α-Si3N4 in P31c, neutral Si vacancy (site 2 of 2), 28-atom cell by AM05 => net spin moment of the cell 4 μB, largest spin moment on one atom 0.568 μB
Sc<sub>3</sub>InGa<sub>2</sub>N<sub>6</sub> in Cm, monoclinic, neutral vacant scandium site (site 2 of 3), supercell size: 24 atoms by PBEsol (remark: doubtful: the moment doesn't fit the electron count, so bands are partly filled on this k-mesh) => net spin moment of the cell 0.782 μB, largest spin moment on one atom 0.092 μB